{"formula": "N vacancy close to the GaN(11̄00)/SiO₂ interface", "case": "d = 6.2 Å from interface 1 into GaN, NN: 4 Ga", "xc": "HSE06 hybrid DFT", "remark": "one site in one model; this method missed its lab check", "isotropic Ga-69 hyperfine coupling constant of the atom with the largest spin density, charge state 0 [MHz]": 1343.1}